First-principles data

Q: What does DFT (r2SCAN) give for ZrGe2 [Cmcm, orthorhombic]?
A: The line resistivity at 8 nm linewidth and 300 K (square cross-section, r2SCAN with any spin-orbit coupling correction) is 41.2 μΩ cm, the electron Drude lifetime τD at T = 300 K from r2SCAN, with spin–orbit correction if any is 14.3 fs, the ρph(77 K) from Ziman's formula (r2SCAN, with any SOC correction) is 3.52 μΩ cm, the r²SCAN intraband plasma frequency with spin-orbit coupling correction, if any is 3.57 eV, the temperature coefficient of resistivity (TCR) due to electron-phonon scattering at 300 K is 0.371 % per K and the resistivity anisotropy ρ_max/ρ_min (r2SCAN, with any spin-orbit correction) is 3.79.

Q: What does DFT (r2SCAN) give for MoZr4N4 [I4/m, tetragonal]?
A: The line resistivity at 8 nm linewidth and 300 K (square cross-section, r2SCAN with any spin-orbit coupling correction) is 56.3 μΩ cm, the electron Drude lifetime τD at T = 300 K from r2SCAN, with spin–orbit correction if any is 12.6 fs, the ρph(77 K) from Ziman's formula (r2SCAN, with any SOC correction) is 4.25 μΩ cm, the r²SCAN intraband plasma frequency with spin-orbit coupling correction, if any is 3.12 eV, the (1/ρ)(dρ/dT) of the phonon-limited resistivity at 300 K in r2SCAN with any SOC correction is 0.421 % per K and the resistivity anisotropy ρ_max/ρ_min is 2.82.

Task: estimate the DFT (r2SCAN) result for RhSi [Pnma, orthorhombic].
Answer: line resistivity at 8 nm linewidth and 300 K (square cross-section, r2SCAN with any spin-orbit coupling correction) 34.7 μΩ cm, electron Drude lifetime τD at T = 300 K from r2SCAN, with spin–orbit correction if any 14.9 fs, electron-phonon resistivity at 77 K in the Ziman approximation 8.54 μΩ cm, r²SCAN intraband plasma frequency with spin-orbit coupling correction, if any 2.55 eV, (1/ρ)(dρ/dT) of the phonon-limited resistivity at 300 K in r2SCAN with any SOC correction 0.368 % per K and resistivity anisotropy ρ_max/ρ_min (r2SCAN, with any spin-orbit correction) 10.01

Task: estimate the DFT (r2SCAN) result for Ru2MgSi2 [I4/mmm, tetragonal].
Answer: line resistivity at 8 nm linewidth and 300 K (square cross-section, r2SCAN with any spin-orbit coupling correction) 45.6 μΩ cm, electron Drude lifetime τD at T = 300 K from r2SCAN, with spin–orbit correction if any 37.6 fs, ρph(77 K) from Ziman's formula (r2SCAN, with any SOC correction) 2.00 μΩ cm, r²SCAN intraband plasma frequency with spin-orbit coupling correction, if any 3.00 eV, (1/ρ)(dρ/dT) of the phonon-limited resistivity at 300 K in r2SCAN with any SOC correction 0.380 % per K and resistivity anisotropy ρ_max/ρ_min 1.84

Task: estimate the DFT (r2SCAN) result for L12 Cu3Al [Pm-3m].
Answer: line resistivity at 8 nm linewidth and 300 K (square cross-section, r2SCAN with any spin-orbit coupling correction) 12.7 μΩ cm, electron Drude lifetime τD at T = 300 K from r2SCAN, with spin–orbit correction if any 15.0 fs, ρph(77 K) from Ziman's formula (r2SCAN, with any SOC correction) 0.61 μΩ cm, r²SCAN intraband plasma frequency with spin-orbit coupling correction, if any 9.05 eV, (1/ρ)(dρ/dT) of the phonon-limited resistivity at 300 K in r2SCAN with any SOC correction 0.366 % per K and resistivity anisotropy ρ_max/ρ_min (r2SCAN, with any spin-orbit correction) 1.00

Q: What does DFT (r2SCAN) give for D019 YAl3 [P63/mmc]?
A: The line resistivity at 8 nm linewidth and 300 K (square cross-section, r2SCAN with any spin-orbit coupling correction) is 15.8 μΩ cm, the electron Drude lifetime τD at T = 300 K from r2SCAN, with spin–orbit correction if any is 16.1 fs, the electron-phonon resistivity at 77 K in the Ziman approximation is 1.70 μΩ cm, the r²SCAN intraband plasma frequency with spin-orbit coupling correction, if any is 4.45 eV, the (1/ρ)(dρ/dT) of the phonon-limited resistivity at 300 K in r2SCAN with any SOC correction is 0.392 % per K and the resistivity anisotropy ρ_max/ρ_min (r2SCAN, with any spin-orbit correction) is 2.48.

Q: What does DFT (r2SCAN) give for CdTi2C MAX phase?
A: The line resistivity at 8 nm linewidth and 300 K (square cross-section, r2SCAN with any spin-orbit coupling correction) is 19.5 μΩ cm, the electron Drude lifetime τD at T = 300 K from r2SCAN, with spin–orbit correction if any is 17.3 fs, the ρph(77 K) from Ziman's formula (r2SCAN, with any SOC correction) is 2.06 μΩ cm, the r²SCAN intraband plasma frequency with spin-orbit coupling correction, if any is 4.18 eV, the (1/ρ)(dρ/dT) of the phonon-limited resistivity at 300 K in r2SCAN with any SOC correction is 0.405 % per K and the resistivity anisotropy ρ_max/ρ_min is 5.45.

Task: estimate the DFT (r2SCAN) result for Sr2Zn3In [Cm].
Answer: line resistivity at 8 nm linewidth and 300 K (square cross-section, r2SCAN with any spin-orbit coupling correction) 54.1 μΩ cm, electron Drude lifetime τD at T = 300 K from r2SCAN, with spin–orbit correction if any 8.7 fs, ρph(77 K) from Ziman's formula (r2SCAN, with any SOC correction) 9.70 μΩ cm, r²SCAN intraband plasma frequency with spin-orbit coupling correction, if any 3.47 eV, (1/ρ)(dρ/dT) of the phonon-limited resistivity at 300 K in r2SCAN with any SOC correction 0.344 % per K and resistivity anisotropy ρ_max/ρ_min 2.21

Q: What does DFT (r2SCAN) give for Ti3SiC2 MAX phase?
A: The line resistivity at 8 nm linewidth and 300 K (square cross-section, r2SCAN with any spin-orbit coupling correction) is 32.6 μΩ cm, the electron mean free time in the Drude model at 300 K is 14.2 fs, the ρph(77 K) from Ziman's formula (r2SCAN, with any SOC correction) is 1.69 μΩ cm, the unscreened plasma frequency ωp from the r²SCAN functional is 4.28 eV, the (1/ρ)(dρ/dT) of the phonon-limited resistivity at 300 K in r2SCAN with any SOC correction is 0.440 % per K and the resistivity anisotropy ρ_max/ρ_min (r2SCAN, with any spin-orbit correction) is 1.34.

Task: estimate the DFT (r2SCAN) result for Ti4NbN4 [I4/m].
Answer: line resistivity at 8 nm linewidth and 300 K (square cross-section, r2SCAN with any spin-orbit coupling correction) 44.9 μΩ cm, electron Drude lifetime τD at T = 300 K from r2SCAN, with spin–orbit correction if any 9.1 fs, ρph(77 K) from Ziman's formula (r2SCAN, with any SOC correction) 2.81 μΩ cm, r²SCAN intraband plasma frequency with spin-orbit coupling correction, if any 3.73 eV, (1/ρ)(dρ/dT) of the phonon-limited resistivity at 300 K in r2SCAN with any SOC correction 0.451 % per K and resistivity anisotropy ρ_max/ρ_min (r2SCAN, with any spin-orbit correction) 2.02

Task: estimate the DFT (r2SCAN) result for ZnSc3O [Pm-3m, cubic].
Answer: line resistivity at 8 nm linewidth and 300 K (square cross-section, r2SCAN with any spin-orbit coupling correction) 38.9 μΩ cm, electron Drude lifetime τD at T = 300 K from r2SCAN, with spin–orbit correction if any 22.6 fs, electron-phonon resistivity at 77 K in the Ziman approximation 2.24 μΩ cm, r²SCAN intraband plasma frequency with spin-orbit coupling correction, if any 3.02 eV, (1/ρ)(dρ/dT) of the phonon-limited resistivity at 300 K in r2SCAN with any SOC correction 0.408 % per K and resistivity anisotropy ρ_max/ρ_min (r2SCAN, with any spin-orbit correction) 1.00

Q: What does DFT (r2SCAN) give for Ti3CSe [Cmcm, orthorhombic]?
A: The line resistivity at 8 nm linewidth and 300 K (square cross-section, r2SCAN with any spin-orbit coupling correction) is 69.7 μΩ cm, the electron Drude lifetime τD at T = 300 K from r2SCAN, with spin–orbit correction if any is 12.9 fs, the ρph(77 K) from Ziman's formula (r2SCAN, with any SOC correction) is 6.28 μΩ cm, the unscreened plasma frequency ωp from the r²SCAN functional is 2.47 eV, the (1/ρ)(dρ/dT) of the phonon-limited resistivity at 300 K in r2SCAN with any SOC correction is 0.409 % per K and the resistivity anisotropy ρ_max/ρ_min (r2SCAN, with any spin-orbit correction) is 1.86.

Task: estimate the DFT (r2SCAN) result for TiScN2 [P4/mmm, tetragonal].
Answer: line resistivity at 8 nm linewidth and 300 K (square cross-section, r2SCAN with any spin-orbit coupling correction) 21.5 μΩ cm, electron Drude lifetime τD at T = 300 K from r2SCAN, with spin–orbit correction if any 7.6 fs, ρph(77 K) from Ziman's formula (r2SCAN, with any SOC correction) 1.48 μΩ cm, r²SCAN intraband plasma frequency with spin-orbit coupling correction, if any 5.90 eV, temperature coefficient of resistivity (TCR) due to electron-phonon scattering at 300 K 0.438 % per K and resistivity anisotropy ρ_max/ρ_min (r2SCAN, with any spin-orbit correction) 1.52

Task: estimate the DFT (r2SCAN) result for Sr2Al2Si3 [C2/m].
Answer: line resistivity at 8 nm linewidth and 300 K (square cross-section, r2SCAN with any spin-orbit coupling correction) 77.7 μΩ cm, electron Drude lifetime τD at T = 300 K from r2SCAN, with spin–orbit correction if any 11.8 fs, ρph(77 K) from Ziman's formula (r2SCAN, with any SOC correction) 12.96 μΩ cm, r²SCAN intraband plasma frequency with spin-orbit coupling correction, if any 2.11 eV, (1/ρ)(dρ/dT) of the phonon-limited resistivity at 300 K in r2SCAN with any SOC correction 0.377 % per K and resistivity anisotropy ρ_max/ρ_min (r2SCAN, with any spin-orbit correction) 3.18

Q: What does DFT (r2SCAN) give for Ti6ON2 [P4_2/mnm, tetragonal] (spin-orbit: if heavy)?
A: The line resistivity at 8 nm linewidth and 300 K (square cross-section, r2SCAN with any spin-orbit coupling correction) is 25.0 μΩ cm.

Task: estimate the DFT (r2SCAN) result for Ti4N5 [I4/m].
Answer: line resistivity at 8 nm linewidth and 300 K (square cross-section, r2SCAN with any spin-orbit coupling correction) 79.7 μΩ cm, electron Drude lifetime τD at T = 300 K from r2SCAN, with spin–orbit correction if any 5.1 fs, ρph(77 K) from Ziman's formula (r2SCAN, with any SOC correction) 10.18 μΩ cm, r²SCAN intraband plasma frequency with spin-orbit coupling correction, if any 3.56 eV, (1/ρ)(dρ/dT) of the phonon-limited resistivity at 300 K in r2SCAN with any SOC correction 0.408 % per K and resistivity anisotropy ρ_max/ρ_min 1.33

Q: What does DFT (r2SCAN) give for La3AlO [Pm-3m]?
A: The line resistivity at 8 nm linewidth and 300 K (square cross-section, r2SCAN with any spin-orbit coupling correction) is 37.9 μΩ cm, the electron Drude lifetime τD at T = 300 K from r2SCAN, with spin–orbit correction if any is 13.4 fs, the ρph(77 K) from Ziman's formula (r2SCAN, with any SOC correction) is 4.47 μΩ cm, the r²SCAN intraband plasma frequency with spin-orbit coupling correction, if any is 3.85 eV, the (1/ρ)(dρ/dT) of the phonon-limited resistivity at 300 K in r2SCAN with any SOC correction is 0.358 % per K and the resistivity anisotropy ρ_max/ρ_min (r2SCAN, with any spin-orbit correction) is 1.00.

Task: estimate the DFT (r2SCAN) result for AgSr2 [C2/m, monoclinic].
Answer: line resistivity at 8 nm linewidth and 300 K (square cross-section, r2SCAN with any spin-orbit coupling correction) 39.2 μΩ cm, electron Drude lifetime τD at T = 300 K from r2SCAN, with spin–orbit correction if any 17.8 fs, ρph(77 K) from Ziman's formula (r2SCAN, with any SOC correction) 5.85 μΩ cm, r²SCAN intraband plasma frequency with spin-orbit coupling correction, if any 3.28 eV, (1/ρ)(dρ/dT) of the phonon-limited resistivity at 300 K in r2SCAN with any SOC correction 0.339 % per K and resistivity anisotropy ρ_max/ρ_min (r2SCAN, with any spin-orbit correction) 1.74

Task: estimate the DFT (r2SCAN) result for RuCoNdSi2 [I-4m2, tetragonal].
Answer: line resistivity at 8 nm linewidth and 300 K (square cross-section, r2SCAN with any spin-orbit coupling correction) 16.0 μΩ cm, electron Drude lifetime τD at T = 300 K from r2SCAN, with spin–orbit correction if any 16.6 fs, ρph(77 K) from Ziman's formula (r2SCAN, with any SOC correction) 1.95 μΩ cm, r²SCAN intraband plasma frequency with spin-orbit coupling correction, if any 4.49 eV, (1/ρ)(dρ/dT) of the phonon-limited resistivity at 300 K in r2SCAN with any SOC correction 0.383 % per K and resistivity anisotropy ρ_max/ρ_min 2.59

Task: estimate the DFT (r2SCAN) result for Ga3ZnPr [I4mm, tetragonal].
Answer: line resistivity at 8 nm linewidth and 300 K (square cross-section, r2SCAN with any spin-orbit coupling correction) 43.9 μΩ cm, electron Drude lifetime τD at T = 300 K from r2SCAN, with spin–orbit correction if any 12.8 fs, electron-phonon resistivity at 77 K in the Ziman approximation 4.42 μΩ cm, r²SCAN intraband plasma frequency with spin-orbit coupling correction, if any 4.17 eV, (1/ρ)(dρ/dT) of the phonon-limited resistivity at 300 K in r2SCAN with any SOC correction 0.348 % per K and resistivity anisotropy ρ_max/ρ_min (r2SCAN, with any spin-orbit correction) 3.22

Q: What does DFT (r2SCAN) give for InZr [P4/mmm, tetragonal]?
A: The line resistivity at 8 nm linewidth and 300 K (square cross-section, r2SCAN with any spin-orbit coupling correction) is 19.1 μΩ cm, the electron Drude lifetime τD at T = 300 K from r2SCAN, with spin–orbit correction if any is 12.9 fs, the electron-phonon resistivity at 77 K in the Ziman approximation is 2.57 μΩ cm, the r²SCAN intraband plasma frequency with spin-orbit coupling correction, if any is 5.05 eV, the (1/ρ)(dρ/dT) of the phonon-limited resistivity at 300 K in r2SCAN with any SOC correction is 0.355 % per K and the resistivity anisotropy ρ_max/ρ_min (r2SCAN, with any spin-orbit correction) is 2.53.

Q: What does DFT (r2SCAN) give for B2 AlDy?
A: The line resistivity at 8 nm linewidth and 300 K (square cross-section, r2SCAN with any spin-orbit coupling correction) is 47.4 μΩ cm, the electron Drude lifetime τD at T = 300 K from r2SCAN, with spin–orbit correction if any is 14.2 fs, the ρph(77 K) from Ziman's formula (r2SCAN, with any SOC correction) is 4.50 μΩ cm, the unscreened plasma frequency ωp from the r²SCAN functional is 3.89 eV, the (1/ρ)(dρ/dT) of the phonon-limited resistivity at 300 K in r2SCAN with any SOC correction is 0.352 % per K and the resistivity anisotropy ρ_max/ρ_min (r2SCAN, with any spin-orbit correction) is 1.00.

Task: estimate the DFT (r2SCAN) result for Nb5Si3 [I4/mcm, tetragonal].
Answer: line resistivity at 8 nm linewidth and 300 K (square cross-section, r2SCAN with any spin-orbit coupling correction) 70.3 μΩ cm, electron mean free time in the Drude model at 300 K 10.09 fs, ρph(77 K) from Ziman's formula (r2SCAN, with any SOC correction) 6.33 μΩ cm, unscreened plasma frequency ωp from the r²SCAN functional 3.02 eV, (1/ρ)(dρ/dT) of the phonon-limited resistivity at 300 K in r2SCAN with any SOC correction 0.382 % per K and resistivity anisotropy ρ_max/ρ_min (r2SCAN, with any spin-orbit correction) 1.19

Task: estimate the DFT (r2SCAN) result for RuMoNb2 [Fm-3m, cubic].
Answer: line resistivity at 8 nm linewidth and 300 K (square cross-section, r2SCAN with any spin-orbit coupling correction) 30.0 μΩ cm, electron Drude lifetime τD at T = 300 K from r2SCAN, with spin–orbit correction if any 19.2 fs, ρph(77 K) from Ziman's formula (r2SCAN, with any SOC correction) 1.28 μΩ cm, r²SCAN intraband plasma frequency with spin-orbit coupling correction, if any 4.74 eV, (1/ρ)(dρ/dT) of the phonon-limited resistivity at 300 K in r2SCAN with any SOC correction 0.380 % per K and resistivity anisotropy ρ_max/ρ_min 1.00